{"compound": "a-InGaZnO4", "system": "O atom (bonded to 2 In and 1 Ga; 3.96 Å from the defect) at interstitial H (charge +1; as a hydroxyl; nearest metals Ga at 2.4 Å, Ga at 2.6 Å, In at 2.7 Å, In at 2.8 Å and In at 2.8 Å)", "method": "HSE06 on r²SCAN geometries", "remark": "such values missed their lab check; a learned potential made the glass", "¹⁷O QCC (C_Q) [MHz]": 6.00}